Computed values

We ran RPBE on a single Ru atom adsorbed at an A-type, square-microfaceted step of Os(0001) and found that its energy at the lower step edge relative to the terrace is -1.240 eV.
We ran r²SCAN+rVV10 on an isolated Al adatom at an Ge-alloyed B-type step edge on Al(111) (Ge in alternate edge sites) (remark: the adatom is metastable, as it's lower once it enters or rearranges the surface; the added element's arrangement is assumed) and found that its energy at the lower step edge relative to the terrace is -0.600 eV.